DFT results

crystal  space group  system  functional  remark  substitution energy [eV]
ScAgTiS4  Imma  Sb substituting for Ti, 1 in 4  MACE-MPA-0 (machine-learned potential)  -  3.15
tetragonal Li2VF6  P4_2/mnm  Zn replacing Li, 1 in 8  r2SCAN+rVV10  doubtful: it includes the strain energy of another functional's geometry  1.64
indium(III) antimonide-I  -  Nb replacing In, 1 in 16  GGA-PBEsol  doubtful  2.14
monoclinic Ta2PdS6  C2/m  Ru replacing Ta, 1 in 6  rVV10  -  3.13
Hf3S5Te  P3m1  Se substituting for Te, 1 in 4  HSE06+D3(BJ)  -  -0.90
B8 aluminium phosphide  -  Co replacing Al, 1 in 18  r2SCAN meta-GGA  -  0.87
cinnabar-type mercuric selenide  -  Mo replacing Hg, 1 in 12  rVV10  doubtful  1.27
orthorhombic V3AsN  Cmcm  P replacing N, 1 in 6  GGA-PBEsol  -  2.90
orthorhombic CdZnO2  Cmmm  In replacing Cd, 1 in 8  r2SCAN meta-GGA  -  -0.80
trigonal Hg3Zn5S6Se2  P3m1  Ga replacing Hg (site 3 of 3), 1 in 9  GGA-PBEsol  -  -0.34
rhombohedral Sc2AuAl3  R-3m  Ag replacing Au, 1 in 8  HSE06 hybrid DFT  -  1.06
tetragonal TiCo2Ni3Al4  P4mm  Zn replacing Al (site 3 of 4), 1 in 16  HSE06 hybrid DFT  -  0.82
hexagonal Co3Si  P6_3/mmc  Mg replacing Co, 1 in 18  r2SCAN+rVV10  -  0.93
Y6AuAg5  P2/m  Hg substituting for Au, 1 in 4  SevenNet-0 (machine-learned potential)  -  0.65
δ-titanium mononitride  -  Ni replacing Ti, 1 in 16  r2SCAN+rVV10  -  4.42
CaIrInGa2Al  Pmma  Na substituting for Ca, 1 in 4  HSE06 hybrid DFT  doubtful: it includes the strain energy of another functional's geometry  1.38